DFT results

Ti6SiAs2 (P-62m), (10-10) surface, ending in Ti over As
functional: DFT-r2SCAN
directionally averaged tensile surface stress: 0.7 N/m

Cu2 Hg1 In2 S5 (Cm), v_Hg defect, at the chemical potential limit most favorable to the defect
functional: r²SCAN with HSE06 band edges
remark: further charges may be stable
defect formation energy ΔH_D,q (q = -1, E_F = E_V): 1.20 eV
defect formation energy ΔH_D,q (q = -2, E_F = E_V): 1.90 eV

B2 Fe4 Mn1 Si1(001) surface (I4/mcm), a half-occupied layer of Si termination above 2 Fe
functional: DFT-r2SCAN
local moment on the manganese atoms nearest the surface: 2.56 μB

Cd2 Se1 Te2 Zn1 (Cmc2_1), Li_Zn defect
functional: DFT-HSE06
ε(0/-1) − E_v: 0.06 eV
E_c − ε(0/-1): 1.69 eV

cristobalite-type GeO2 (P4_12_12), Cr_Ge defect
functional: r²SCAN with HSE06 band edges
number of unpaired electrons (q = +2): 0.00
number of unpaired electrons (q = +1): 1
number of unpaired electrons (q = 0): 2
number of unpaired electrons (q = -1): 3

Rh4 Sb1 Sn3 Sr2(101) surface (P-4m2), a half-occupied layer of Sr termination above RhSn
functional: DFT-r2SCAN
workfunction: 3.10 eV

SiO2, P migration by the interstitial mechanism, α-quartz, charge -1
functional: DFT-HSE06
remark: this method missed its lab check
barrier height for migration in the [0 0 1] direction: 1.34 eV

Ir0.25Pd0.75Ge (Pnma), random alloy
functional: DFT-r2SCAN
atomic volume: 15.9 Å3/atom

Ba8 Cu1 In2(201) surface (C2/m), Ba termination above Ba and Ba
functional: DFT-r2SCAN
workfunction: 2.18 eV

InAlAs2 (R3m), Fe on In's site
functional: r²SCAN+rVV10 with HSE06 band edges
ε(0/-1) − E_v: 0.82 eV
E_c − ε(0/-1): 0.56 eV

4H-SiC, O_C-Ga_Si pair
functional: DFT-HSE06
ε(+1/0) − E_v: 2.77 eV
E_c − ε(+1/0): 0.37 eV
ε(0/-1) − E_v: 2.95 eV
E_c − ε(0/-1): 0.19 eV

N2 Se3 Tb4(001) surface (C2/m), a half-occupied layer of Se termination above Tb, from the bulk band edges
functional: DFT-r2SCAN
remark: 4f levels left out
E_vac − E_VBM: 5.46 eV

Ag1 La1 O8 W2(11-1) surface (C2/m), 2 O termination above WO
functional: DFT-r2SCAN
filled surface-state position with respect to the VB maximum: 0.28 eV
directionally averaged tensile surface stress: 1.8 N/m

Ag4 Sc1(101) surface (I4/m), Ag termination above Ag and Sc
functional: DFT-r2SCAN
directionally averaged tensile surface stress: 0.8 N/m

Al2 As4 Sr3 (C2/c), Si_Al defect
functional: r²SCAN+rVV10 with HSE06 band edges
number of unpaired electrons (q = +1): 0.00
number of unpaired electrons (q = 0): 1
number of unpaired electrons (q = -1): 0.00

Bi2 S2 Te1 (R3m), Eu_Bi defect, 3a site at (0, 0, 0.21)
functional: r²SCAN+rVV10 with HSE06 band edges
number of unpaired electrons (q = 0): 6
number of unpaired electrons (q = -1): 7

As2 Sn2 Te5 (P-3m1), v_As defect, at the chemical potential limit most favorable to the defect
functional: r²SCAN+rVV10 with HSE06 band edges
remark: Its formation energy is below zero at every Fermi level, so either the crystal takes up this defect in bulk, or a competing phase that would limit it isn't listed
midgap formation energy: -0.74 eV

Li1 Rh1(10-10) surface (P-6m2), Li termination above Rh
functional: DFT-r2SCAN
workfunction: 3.50 eV

C5 Nb1 Zr5(001) surface (C2/m), a half-occupied layer of Zr termination above ZrC
functional: DFT-r2SCAN
outward shift δz of outer Zr atoms with respect to mid-slab: -0.19 Å

O12 Tm6 U1 (R-3), N_O defect, Wyckoff site 18f, x = 0.03, y = 0.2, z = 0.89
functional: r²SCAN with HSE06 band edges
remark: further charges may be stable
E_ZPL (electron capture, initial charge 0): 2.10 eV
reorganisation energy λ for electron capture by a centre of charge 0: 0.80 eV
avg. phonon energy (e⁻ capture at q = 0): 65 meV
lower-bound Huang-Rhys factor for capture of an electron by the defect with charge 0: 12.3
classical nonradiative multiphonon (NMP) barrier for electron capture in charge state 0: 0.53 eV
luminescence band maximum for radiative capture of an electron by the defect with charge 0: 1.30 eV

Ba2CaWO6 (I4/m), Li on Ca's site, in the growth that favours it most
functional: r²SCAN with HSE06 band edges
defect formation energy ΔH_D,q (q = +1, E_F = E_V): 0.17 eV
defect formation energy ΔH_D,q (q = 0, E_F = E_V): 0.96 eV
defect formation energy ΔH_D,q (q = -1, E_F = E_V): 1.87 eV

Al4 C1 O4 (Cmc2_1), v_Al defect, 8b site (0.23, 0.34, 0.79)
functional: DFT-HSE06
remark: further charges may be stable
ε(+3/+2) − E_v: 0.62 eV
E_c − ε(+3/+2): 4.56 eV
ε(+2/+1) − E_v: 1.27 eV
E_c − ε(+2/+1): 3.92 eV
ε(+1/-2) − E_v: 2.38 eV
E_c − ε(+1/-2): 2.80 eV

Hf1 O4 Zr1 (Pc), Al_Zr defect, ordered alloy
functional: PBE0
ε(0/-1) − E_v: 1.40 eV

wurtzite ZnO, Au_Zn defect
functional: r²SCAN with HSE06 band edges
ε(+1/0) − E_v: 0.83 eV
E_c − ε(+1/0): 1.70 eV
ε(0/-1) − E_v: 1.65 eV
E_c − ε(0/-1): 0.88 eV
observed: ZnO (P63mc): defect level above the valence band = 450 meV (for Au, acceptor, approximate), defect level above the valence band = 0.45 eV (for Au, acceptor, photoluminescence)

2H-BaMnO3 (P63/mmc), (21-30) surface, ending in O over O, Ba and O
functional: r²SCAN+U
local moment on the manganese atoms nearest the surface: 2.47 μB

Cd1 Li2 S4 Sn1 (Pmn2_1), v_Li defect
functional: r²SCAN with HSE06 band edges
remark: further charges may be stable
free-to-bound emission linewidth at 300 K (electron capture in charge state 0): 0.44 eV

Mg1 Sn3 Te4(100) surface (P4/mmm), a half-occupied layer of Sn2Te2 termination above MgSnTe2
functional: r²SCAN+rVV10
surface energy averaged over both terminations: 0.49 J m-2
mean direction-averaged surface stress (tensile positive): 0.3 N/m

As1 O4 Ta1 (C2/m)
functional: r²SCAN+rVV10
ionisation energy of the monolayer: 6.76 eV
monolayer electron affinity χ: 2.72 eV
monolayer thickness excluding van der Waals radii: 4.13 Å
single-layer strain on separation from the parent crystal: 0.0 %
basal spacing of the crystal: 6.56 Å
nearest atom-pair distance across the interlayer gap: 3.14 Å

zinc blende BAs, In hopping between interstitial positions, +1 charge state
functional: DFT-r2SCAN
remark: In r2SCAN another form that isn't compact lies up to 0.4 eV below the one that the barrier counts from
migration barrier at least along [1 0 0]: 2.36 eV

Sc5Ag4Si6 (Immm), (100) surface, ending in Sc5Ag4Si6 over Sc5Ag4Si6
functional: DFT-r2SCAN
γ_surf: 1.60 J m-2

Nb3SBr7 (P3m1), S vacancy, in the growth that favours it most
functional: r²SCAN+rVV10 with HSE06 band edges
midgap formation energy: 1.95 eV

wurtzite GaN, Ga_i-As_N pair
functional: DFT-r2SCAN
metastable ε(+3/+2) − E_v: 1.55 eV
metastable ε(+2/+1) − E_v: 1.24 eV